compound & system & method & remark & log10 of the uptake rate on Cu(111) over that on SiO2 (150 °C) & log10 of the uptake rate on Cu(111) over that on SiO2 (250 °C) & log10 of the uptake rate on Cu(111) over that on SiO2 (350 °C) \\
\hline
bare Cu(111) versus amorphous SiO2 with 4.1 OH per nm² & initial uptake of tetrakis(ethylmethylamido)hafnium with no inhibitor, precursor at 10 Pa & transition-state theory on optB88-vdW//r2SCAN+rVV10 (no better than guessing on published processes) & r2SCAN+rVV10 missed its lab check on sticking probabilities; first steps on ideal surfaces, not a film's selectivity; one patch of a glass that a learned potential made; the slab has a lower form; this approach missed its lab check on selectivity; uptake on Cu(111) may be too high; uptake on SiO2 may be too high & 0.0 & 0.0 & -0.3 \\